DFT results

Task: estimate the HSE06 hybrid DFT result for Ti2Fe2RhPdAl2 (P-4m2) (remark: doubtful: it includes the strain energy of another functional's geometry).
Answer: formation energy -0.61 eV/atom

Task: estimate the vdW-DF3-opt1 result for Hf3Te4 (R-3m) (remark: doubtful: it includes the strain energy of another functional's geometry).
Answer: formation energy -0.51 eV/atom